- Na<sub>2</sub>Rb<sub>2</sub>PBr (space group P4mm, #99): LDA c<sub>44</sub> 6.31 GPa, ν<sub>H</sub> 0.315, polycrystalline longitudinal sound velocity 3.283 km/s, polycrystalline shear wave velocity 1.707 km/s, Debye temperature derived from elastic moduli 183.2 K
- Al<sub>2</sub>GaInO<sub>6</sub> (space group R3, #146), -2.4% [0001] uniaxial strain: PBEsol average strain perpendicular to the loading direction 0.489 %
- Pt<sub>3</sub>CaSrO<sub>8</sub> (space group R3m, #160): MACE-MPA-0 (machine-learned potential) enthalpy of formation -1.5 eV per atom
- hcp Zr: r2SCAN K<sub>0</sub> 95 GPa; vs observed: bulk modulus 94.9 GPa (298 K)
- SnGe (space group R3m), +3% biaxial strain in the (0001) plane: RPBE DOS within ~0.2 eV of E<sub>F</sub> 0.166 states/eV per atom
- GaP (space group R-3m): mBJ m<sub>h</sub>* (harmonic average over directions) 0.305 m0; vs observed: GaP (zincblende, F-43m): hole mass 0.5 m_e (300 K)
- NbZrN<sub>2</sub> (space group P4/mmm, #123): PBEsol atomic volume 11 Å3/atom
- Mo<sub>5</sub>Ta (space group Cmmm, #65): PBE (remark: doubtful: the average over energy may be far from the value at the Fermi level itself, and can even change the other way) DOS within ~0.2 eV of E<sub>F</sub> 0.537 states/eV per atom
- VNb<sub>3</sub>O<sub>8</sub> (space group Cmmm, #65), +2.4% [001] uniaxial strain: r2SCAN magnetic moment per atom 0.3 μ_B/atom
- SiC (space group R3m, #160): HSE06 calculated E<sub>g</sub>^dir 2.876 eV; vs observed: SiC (3C, F-43m): smallest direct gap 6.0 eV (298 K)
- SnSi2CGe2 (space group Imm2), +1.2% biaxial strain in the (010) plane: PET-OMAD-S (machine-learned potential) atomic volume 19 Å3/atom
- TaWCo6 (space group P-6m2), +1.5% biaxial strain in the (0001) plane, other dimensions held: LDA average nearest-neighbor distance 2.461 angstrom, smallest first-neighbour distance of tungsten 2.530 angstrom, maximum first-shell bond length around tungsten 2.555 angstrom
- Tl2CdSe2O6 (space group R-3m): MACE-MPA-0 (machine-learned potential) c<sub>44</sub> 7.46 GPa, ν<sub>H</sub> 0.375, polycrystalline longitudinal sound velocity 3.191 km/s, polycrystalline shear wave velocity 1.429 km/s, Debye temperature derived from elastic moduli 183.4 K
- AlGaMn<sub>4</sub>O<sub>7</sub> (space group P6<sub>3</sub>/mmc, #194): r2SCAN magnetic moment per atom 0.0 μ_B/atom
- Si<sub>2</sub>GeO<sub>6</sub> (space group C222, #21), biaxially strained by -3% in the (100) plane: PBE energy relative to the unstrained structure 13.17 meV per atom, average in-plane stress (tensile positive) -4.725 GPa
- GeSi<sub>11</sub> (space group Cm, #8), biaxially strained by +2.4% in the (001) plane: HSE06@PBE calculated E<sub>g</sub>^dir 1.325 eV